Computed values

Q: What does HSE06@PBE give for Bi4GeTe7 (P-3m1)?
A: The calculated electronic band gap is 0.66 eV.
Experimentally, it has a band gap of 0.22 eV (0 K).

Q: What does EAM (force field) give for FeNi3Pd3Pt (P-4m2)?
A: The volume is 13.0 Å³ per atom.

Q: What does HSE06@PBE give for a sheet of HfZrP2Cl2 (remark: doubtful)?
A: The ionization energy is 6.97 eV.

Task: estimate the HSE06@PBE result for tetragonal platinum monosulfide (-1% biaxial strain in the (001) plane).
Answer: calculated minimum direct band gap 1.629 eV
When unstrained PtS (P42/mmc) is measured, the optical gap is 0.8 eV (300 K, direct).

Q: What does RPBE+D3 give for PbSiP2 (P3m1)?
A: The E_f is 0.02 eV per atom.

Q: What does PBE+D3(BJ) give for V2O5 (P-1) (+2% biaxial strain in the (100) plane)?
A: The strain-induced change in total energy is 7.581 meV/atom and the average in-plane stress (tensile positive) is 4.778 GPa.

Q: What does WC give for Ga2PAs (Cm) (+3% uniaxial strain along [100])?
A: The calculated minimum direct band gap is 0.731 eV.
Measurements on GaP0.5As0.5 (alloy, F-43m) find a smallest direct gap of 2.04 eV (polycrystal, 1e+17 carriers per cm³, 300 K, electroreflectance).

Q: What does PBE+U give for FeO8RbS2 (P-3m1)?
A: The lattice parameter along the a axis is 5.180 angstrom and the lattice parameter c is 8.260 angstrom.

Q: What does r2SCAN give for Cr2FeNRu (P4/mmm)?
A: The D(E) averaged from about 0.2 eV below to about 0.2 eV above EF is 1.128 states/eV per atom.

Task: estimate the PBEsol result for Li3V3S5Se (Cm) (-1.5% biaxial strain in the (001) plane).
Answer: D(E) averaged from about 0.4 eV below to about 0.4 eV above EF 0.444 states/eV per atom, strain-induced change in total energy 3.542 meV/atom and average in-plane stress (tensile positive) -2.502 GPa

Q: What does PBE+D3 give for Au3AgIn (P3m1) (+2% biaxial strain in the (0001) plane)?
A: The volume is 20.8 Å³ per atom.

Task: estimate the MACE-MPA-0 (machine-learned potential) result for Hf2O7SSi2 (Cm) (+5.4% shear strain between [100] and [010]).
Answer: strain-induced change in total energy 4.992 meV/atom and σ_shear 2.357 GPa